Simulation summary

* PbSb2O6-type CaSb2O6 (P-31m, no. 162): WC computed widest gap near the Fermi level 2.957 eV, computed gap between filled and empty levels 2.957 eV [measured: band gap 3.6 eV (layered structure)]
* MoSeTe (P-6m2, no. 187), Te-site As, 1 out of 8: rev-vdW-DF2 computed widest gap near the Fermi level 0.459 eV, computed gap between filled and empty levels 0.000 eV